Simulation summary

1. germanium (Ge), lithium substitutional, 1×10²⁰ cm⁻³ defects in the -3 charge state, Li displaced on relaxation into an interstitial–vacancy-like pair, without phonon–carrier scattering: PBEsol (partly with r2SCAN force constants) + T-matrix and Boltzmann transport (remark: the same calculation in r2SCAN missed its lab check on dopants that give free carriers; rough, as its electronic state depends on the k-points; the host's gap nearly or wholly closes in this functional; rough, as a distortion around the defect is nearly unstable; the force constants are rough; sensitive to a small gap between the defect's levels) avg. phonon-defect scattering rate (ΔM only, f = 0.5 THz) 0.011 ns⁻¹, avg. phonon-defect scattering rate (ΔM only, f = 1 THz) 0.18 ns⁻¹, avg. phonon-defect scattering rate (ΔM only, f = 1.5 THz) 1.2 ns⁻¹, avg. phonon-defect scattering rate (ΔM only, f = 2 THz) 6.5 ns⁻¹, avg. phonon-defect scattering rate (ΔM only, f = 3 THz) 34 ns⁻¹, avg. phonon-defect scattering rate (ΔM only, f = 4 THz) 9.8 ns⁻¹
2. beryllium-doped HfO2, monoclinic P21/c polymorph, 6.25% cation-site substitution, 3.12% of O sites vacant as compensation, stress-free, Hf30Be2O62 SQS supercell, one configuration: LDA (remark: not checked against measurements) ΔE vs. Pca2_1 -54.6 meV per formula unit
3. hexagonal indium(III) nitride (InN) (P6_3mc, #186), γ-line for a rigid shift of 1/3[1-100] on the (0001) plane, glide set, biaxially compressed by 2% parallel to the slip plane: HSE06 on r2SCAN geometries (remark: not checked against measurements) γus (normal relaxation only) 1577 mJ/m², generalised stacking fault energy at complete slip, with relaxation restricted to the normal direction 80.4 mJ/m²
4. Ir(Me-amd)(CO)2 adsorbed on Ir(111), Me-amd: N,N'-dimethylacetamidinate: detailed balance with unit sticking on optB88-vdW//rev-vdW-DF2 (remark: the same calculation in rev-vdW-DF2 missed its lab check on binding energies) log10 k_des (s⁻¹) at 200 °C -16.3, log10 k_des (s⁻¹) at 300 °C -10.2, log10 k_des (s⁻¹) at 400 °C -6.0
5. (101) surface of non-polar orthorhombic (Pbcn) HfO2, with water at a chemical potential of -1.0 eV from a free molecule's energy at 0 K, lowest termination found: r2SCAN+rVV10 (remark: not checked against measurements) water coverage 7.4 H2O per nm²
6. amorphous InGaZnO4, O atom (bonded to 1 In and 2 Ga; to 1 In, 1 Ga and 1 Zn without the defect; 2.71 Å from the defect) at interstitial H (charge -1; as H on metal; nearest metals Zn at 1.7 Å, In at 1.9 Å, Zn at 2.6 Å, Zn at 3.4 Å and Ga at 3.4 Å): LAK on r2SCAN geometries (remark: such values missed their lab check; a learned potential made the glass; usually not the lowest form at this charge) ¹⁷O QCC (C_Q) 3.57 MHz
7. gas-phase dissociative ionization e⁻ + ZnMeI → ZnI⁺ + CH3 + 2 e⁻: B2GP-PLYP-D3(BJ)//ωB97X-D3(BJ) (remark: not checked against measurements) thermochemical reaction threshold ΔE(0 K) 11.26 eV
8. hexagonal tantalum mononitride (TaN) (P-62m, #189), V_Ta–H complex, lowest in energy of the symmetry-distinct Ta sites, H coordination: 3 Ta + 6 N: r2SCAN nearest H–Ta separation 1.95 Å, nearest H–N separation 2.33 Å, distance from H to the nearest occupied ideal Ta lattice site 1.94 Å, separation between the hydrogen atom and the closest vacant tantalum lattice site 2.0 Å